Formula & Space group & System & Method & Remark & Result & experiment \\
\hline
rhombohedral Hf2 N4 Ti1 Zr1 & R-3m & (11-20) facet, d_slab = 7.9 Å & hybrid DFT (HSE06) & - & calculated VBM–CBM gap 0.00 eV & - \\
tetragonal Bi1 In1 Mg1 Sn1 & P4mm & (110) facet, d_slab = 9.7 Å & hybrid DFT (HSE06) & doubtful: the cells may differ in a second way, such as a distortion that only some of them made, so their differences needn't come from the stated change & electron work function 4.11 eV & - \\
tetragonal Ga1 Pt4 Sc5 & P4/mmm & Al_Ga center, 1 of 4 replaced & N12 & - & N(E) within ~0.4 eV of E_F 0.642 states/eV per atom & - \\
trigonal Al2 Cd1 O6 Sn1 & P-3m1 & Ag_Cd center, 1 of 4 replaced & PET-OMat-S (machine-learned potential) & doubtful: it relaxed to a cell whose proportions differ from the given one's by over 8% & substitutional energy 2.45 eV & - \\
tetragonal Ba2 F2 O2 Pd1 & I4/mmm & Rb_Ba center, 1 of 10 replaced & DFT-PBEsol & - & N(E) within ~0.4 eV of E_F 0.459 states/eV per atom & - \\
trigonal Au2 Ga1 Sc1 Zn2 & P-3m1 & (11-20) facet, d_slab = 6.7 Å & DFT (r2SCAN) & - & surface energy 1.04 J/m^2 & - \\
monoclinic Cd2 Hg1 Mg2 S5 & Cm & - & PBEsol+D3(BJ) & - & average electron effective mass 0.17 m₀ & - \\
Ti3NbC2N2 & Pm & Ta substituting for Nb (next to 4 C and 2 N), 1 in 4 & hybrid DFT (HSE06) & - & N(E) within ~0.4 eV of E_F 0.281 states/eV per atom & - \\
monoclinic Ag5 Ba6 Pd1 & C2/m & V_Ag^0 center (next to 4 Ag, 8 Ba and 2 Pd), supercell size: 36 atoms & r2SCAN+D3(BJ)-ATM & - & N(E) within ~0.4 eV of E_F 0.748 states/eV per atom & - \\
tetragonal Ag2 Sb1 Sc1 & P4/mmm & - & rev-vdW-DF2 & - & N(E) within ~0.4 eV of E_F 0.319 states/eV per atom & - \\
orthorhombic Cd4 S2 Se1 Te1 & Amm2 & - & DFT-PBEsol & - & mean atomic volume 27.8 Å^3/atom & - \\
Ti3AlC2 & P63/mmc & - & DFT (r2SCAN) & - & unit-cell parameter a 3.069 Å; unit-cell parameter c 18.63 Å & a = 3.07, c = 18.58 Å (polycrystal) \\
cubic germanium diphosphide & Pa-3 & - & DFT (r2SCAN) & - & N(E) within ~0.4 eV of E_F 0.235 states/eV per atom & - \\
monoclinic Ge1 Si3 W2 & P2_1/m & - & DFT (r2SCAN) & - & formation energy -0.18 eV per atom & - \\
monoclinic Mg1 Pb3 S3 Se1 & Cm & (010) facet, d_slab = 8.2 Å & hybrid DFT (HSE06) & - & surface energy 0.26 J/m^2 & - \\
monoclinic Nb10 Ta1 & C2/m & (001) facet, d_slab = 14.1 Å & HSE12s & - & N(E) within ~0.2 eV of E_F 0.928 states/eV per atom & - \\
hexagonal Ag1 In2 Ni3 & P-6m2 & Si_In center (6-fold site), 1 of 12 replaced & BEEF-vdW & doubtful: it includes the strain energy of another functional's geometry & substitutional energy -0.23 eV & - \\
Sr3Ca3V4O14 & Cmmm & - & DFT (r2SCAN) & - & N(E) within ~0.4 eV of E_F 0.305 states/eV per atom & - \\
Ag2CuInS4 & I-4 & - & DFT-PBEsol & - & B_0 73 GPa & - \\
trigonal Au1 Bi2 Ni1 & P-3m1 & (10-10) facet, d_slab = 11.3 Å & DFT (r2SCAN) & - & mean NN distance 2.703 Å; film thickness (nucleus to nucleus) 9.804 Å; shortest interatomic distance 2.688 Å & - \\
hexagonal Al3 Mg2 Ni1 & P6_3/mmc & Ca_Mg center, 25% Ca doping & PBEsol+DMFT & - & largest screened d-shell local moment in the paramagnetic phase 0.033 Bohr magnetons; largest instantaneous d-shell moment m_inst 0.961 Bohr magnetons & - \\
orthorhombic C5 Ge2 Si3 & Imm2 & C_Ge^0 center (next to 2 C), supercell size: 50 atoms & hybrid DFT (HSE06) & - & N(E) within ~0.4 eV of E_F 0.056 states/eV per atom & - \\
monoclinic P2 Ta1 Ti1 & Pc & - & hybrid DFT (HSE06) & - & calculated VBM–CBM gap 0.00 eV & - \\
trigonal Se1 Sn3 Te2 & P-3m1 & P_Se center, 1 of 4 replaced & hybrid DFT (HSE06) & - & calculated gap between the highest occupied and lowest unoccupied levels 0.000 eV & - \\
tetragonal Co1 Fe1 Rh2 & I-4m2 & V_Co^0 center, supercell size: 32 atoms & HSE12s & doubtful & net μ_spin per cell 56.26 Bohr magnetons & - \\
Ti8N4O & P-4m2 & neutral Ti vacancy (next to 3 N), 26-atom cell, from the pure elements & PET-OMat-S (machine-learned potential) & - & E_form 2.86 eV & - \\
trigonal Al1 As6 Ga5 In2 Sb2 & P3m1 & middle pair & DFT (r2SCAN) & - & pairwise interaction energy ΔE_int (positive = repulsive) -0.159 eV & - \\
monoclinic Cu2 Ge1 S2 Te2 Zn1 & C2 & Se_S center, 1 of 8 replaced & HISS & - & calculated maximum gap around the Fermi energy 1.337 eV; calculated gap between the highest occupied and lowest unoccupied levels 1.337 eV & - \\
theta-tantalum(III) nitride & P-6m2 & - & DFT (LDA) & - & N(E) within ~0.4 eV of E_F 0.066 states/eV per atom & - \\
hexagonal Na2 Nb1 S4 V1 & P-6m2 & Vac_S^0 center (3-fold site), supercell size: 32 atoms & PBEsol+DMFT & doubtful: a label or description may not fit the structure that was computed & largest screened d-shell local moment in the paramagnetic phase 1.952 Bohr magnetons; largest instantaneous d-shell moment m_inst 2.504 Bohr magnetons & - \\
orthorhombic Al1 Mg2 Pt3 & Cmmm & Cd_Mg center (site 3 of 3), 1 of 12 replaced & BEEF-vdW & - & substitutional energy 0.97 eV & - \\
tetragonal Ca2 N2 Zn1 & I4/mmm & (100) facet, d_slab = 5.3 Å & DFT-PBEsol & - & electron work function 3.51 eV & - \\